With hybrid DFT (HSE06), we obtain for O migration by the vacancy mechanism in SiC in P63mc (4H, on C's site, paired with a vacancy of C, charge 0) a migration energy in the (0 0 1) plane of 3.27 eV and a peak energy of the highest guest-atom jump of 2.79 eV.

With DD-RSH-CAM, we obtain for a vacant chlorine site in α-beryllium dichloride in #72 a charge-state transition level (0/+) referenced to the VBM of 5.59 eV, a charge-state transition level (0/+) under the CBM of 4.55 eV, a charge-state transition level (-/0) referenced to the VBM of 7.34 eV and a charge-state transition level (-/0) under the CBM of 2.80 eV.

With hybrid DFT (HSE06), we obtain for lithium substituting for zinc in Cd$_{2}$ZnSe$_{2}$S in #36 a charge-state transition level (-/0) referenced to the VBM of 0.09 eV and a charge-state transition level (-/0) under the CBM of 1.93 eV.

Calculations on O vacancy in BaCa2(CO3)2F2 in Cmcm (site 16h at 0.2 0.16 0.13) with r2SCAN with HSE06 band edges (remark: further charges may be stable) yield an unpaired-electron count n$_{unp}$ at a net charge of +2 of 0.00, an unpaired-electron count n$_{unp}$ at a net charge of +1 of 1 and an unpaired-electron count n$_{unp}$ at a net charge of 0 of 0.00.

Calculations on the (21-34) surface plane of Y$_{3}$InO$_{6}$ in #148 (Y$_{2}$O$_{2}$-terminated, with O beneath, from the bulk band edges) with hybrid DFT (HSE06) yield an ionization potential of 6.20 eV.

Calculations on N on O's site next to a vacancy of O in monoclinic HfO2 in P21/c with PBE0 (remark: the host may rearrange around N_O–v_O(+7); N_O–v_O(+7) may not be converged; N_O–v_O(+6) may not be converged) yield a charge-state transition level (6+/7+) referenced to the VBM of 0.62 eV.

Calculations on a randomly substituted solid solution of AgInS$_{0.75}$Se$_{1.25}$ in #122 with r2SCAN+rVV10 yield a mean nearest-neighbour Ag–Se distance of 2.65 Å, a mean nearest-neighbour Ag–S distance of 2.53 Å, a mean nearest-neighbour In–Se distance of 2.59 Å and a mean nearest-neighbour In–S distance of 2.49 Å.

With DFT (r2SCAN), we obtain for an excess electron self-trapped as a small polaron in magnesium selenate in #62 a polaron self-trapping energy of 1.25 eV, an E$_{c}$ − E$_{t}$ of 3.31 eV, a distortion energy E$_{dist}$ of 2.06 eV and a hopping barrier of 0.93 eV.

Calculations on the (101) surface plane of UCu$_{4}$Al$_{8}$ in #139 (Al-terminated, with Cu$_{2}$Al$_{2}$ beneath) with DFT (r2SCAN) yield an E$_{vac}$ − E$_{F}$ of 4.34 eV.

With hybrid DFT (HSE06), we obtain for cobalt substituting for magnesium in ordered Mg$_{0.5}$Zn$_{0.5}$Se in #31 a charge-state transition level (-/0) referenced to the VBM of 2.91 eV and a charge-state transition level (-/0) under the CBM of 0.10 eV.

With DFT (r2SCAN), we obtain for the (100) surface plane of C15 NpOs$_{2}$ (terminated by half a layer of Np, with 2 Os beneath) a shift of the outer Np atoms toward the vacuum, relative to the slab midplane of -0.13 Å.

Calculations on the (0001) surface of Ag3VSe3S in R3m (ending in V over 3 Se, from the bulk band edges) with hybrid DFT (HSE06) yield a CBM depth below vacuum of 3.38 eV.

With DFT (r2SCAN), we obtain for the (310) surface plane of CoGa$_{4}$ in #229 (terminated by half a layer of CoGa$_{2}$, with 2 Ga beneath) an E$_{vac}$ − E$_{F}$ of 4.18 eV.

As measured, In2S3 (I41/amd) has a cohesive energy of 3.45 eV per atom (heats of formation) and a density of 4.63 g/cm³. Calculations on diindium trisulfide in #12 with r2SCAN+rVV10 yield a hull distance of 131 meV/atom, a cohesive energy of 3.55 eV atom⁻¹ and a D$_{calc}$ of 4.27 g cm⁻³.

With hybrid DFT (HSE06), we obtain for the (010) surface of CaMgGe2O6 in C2/c (ending in 2 O over Ca, from the bulk band edges) an ionization potential of 8.49 eV.

Calculations on tin substituting for indium in Cu$_{2}$In$_{2}$TeS$_{3}$ in #5 with r2SCAN with HSE06 band edges yield an unpaired-electron count n$_{unp}$ at a net charge of +1 of 0.00, an unpaired-electron count n$_{unp}$ at a net charge of 0 of 1 and an unpaired-electron count n$_{unp}$ at a net charge of -1 of 0.00.